Calculated properties

HfZrMoN3 [No. 186], O substitutional on N (next to 3 Hf and 3 Mo), substitution level 1/24
functional: PBEsol
substitutional energy: -1.20 eV

Ca2Ag [No. 139], Au substitutional on Ag, substitution level 1/9
functional: rMS-RPBEl
remark: doubtful: it includes the strain energy of another functional's geometry
substitutional energy: -1.00 eV

cubic double perovskite Sr2AlNbO6, Pt substitutional on Nb, substitution level 1/4
functional: MACE-MPA-0 (machine-learned potential)
substitutional energy: 8.69 eV

Mg2Pd9In [No. 123], Ag substitutional on In, substitution level 1/4
functional: PET-OMat-S (machine-learned potential)
substitutional energy: 1.58 eV

GaAl2Sb3 [No. 3], Pb substitutional on Ga, substitution level 1/4
functional: LDA
remark: doubtful: it includes the strain energy of another functional's geometry
substitutional energy: 1.06 eV

Sr3Pt4Ge2 [No. 12], La substitutional on Sr (12-fold site), substitution level 1/9
functional: WC
remark: doubtful: it includes the strain energy of another functional's geometry
substitutional energy: -0.56 eV

Co3CuS8 [No. 148], Te substitutional on S (next to 3 Co and 1 S), substitution level 1/16
functional: rev-vdW-DF2
remark: doubtful: it includes the strain energy of another functional's geometry
substitutional energy: 1.26 eV

BaCu2In [No. 166], Sn substitutional on In, substitution level 1/8
functional: BEEF-vdW
remark: doubtful: it includes the strain energy of another functional's geometry
substitutional energy: -0.40 eV

BaNi2P2O8 [No. 148], Sn substitutional on P, substitution level 1/8
functional: r2SCAN
remark: not the ground state; doubtful: it includes the strain energy of another functional's geometry
substitutional energy: 6.29 eV

cubic Laves phase ScIr2, Mg substitutional on Sc, substitution level 1/8
functional: r2SCAN
substitutional energy: 1.63 eV

Pd2Si [No. 157], As substitutional on Pd (4-fold site), substitution level 1/18
functional: TM
remark: doubtful: it relaxed to a cell whose proportions differ from the given one's by over 8%
substitutional energy: 2.97 eV

ZrRh5Si [P4/mmm], Pd substituting for Rh (11-fold site), 1 in 20
functional: HSE06
remark: doubtful: it includes the strain energy of another functional's geometry
substitutional energy: -0.06 eV

NiAs-type MgTe [P63/mmc], Bi substituting for Mg, 1 in 24
functional: HSE06
remark: doubtful: it includes the strain energy of another functional's geometry
substitutional energy: 3.04 eV

Ca3Ag2Ge4 [No. 12], Ga substitutional on Ge (3-fold site), substitution level 1/12
functional: PBEsol
substitutional energy: 0.01 eV

Sn6GeSi9 [No. 8], B substitutional on Si (site 8 of 9), substitution level 1/27
functional: PBEsol
substitutional energy: 1.11 eV

Cd4Zn2Se3Te3 [No. 156], Cu substitutional on Cd (site 3 of 4), substitution level 1/12
functional: PET-MAD-S 1.6 (machine-learned potential)
substitutional energy: 1.08 eV

Ca2Zn2In [P4/mbm], Mg substituting for In, 1 in 6
functional: r²SCAN+SOC
remark: doubtful: it includes the strain energy of another functional's geometry
substitutional energy: 0.68 eV

Y2Rh3Au [R-3m], Ni substituting for Au, 1 in 4
functional: MACE-MPA-0 (machine-learned potential)
substitutional energy: 0.15 eV

LiNbO2 [P63/mmc], Ca substituting for Li, 1 in 8
functional: SevenNet-l3i5 (machine-learned potential)
substitutional energy: -0.70 eV

AuCu2Zn [No. 123], Ga substitutional on Zn, substitution level 1/8
functional: HSE06
remark: doubtful: it includes the strain energy of another functional's geometry
substitutional energy: 0.04 eV

ScNiZn4 [No. 51], Hf substitutional on Sc, substitution level 1/4
functional: PBEsol
substitutional energy: 0.45 eV

ferroelectric LiTaO3 [R3c], Si substituting for O, 1 in 24
functional: r2SCAN
substitutional energy: 9.57 eV

FeNiSnO4 [No. 74], Bi substitutional on Fe, substitution level 1/4
functional: optPBE-vdW
remark: doubtful: it includes the strain energy of another functional's geometry
substitutional energy: 1.19 eV

NbV4Fe5 [P4/mmm], Co substituting for Fe (14-fold site), 1 in 20
functional: r2SCAN
remark: doubtful
substitutional energy: 0.14 eV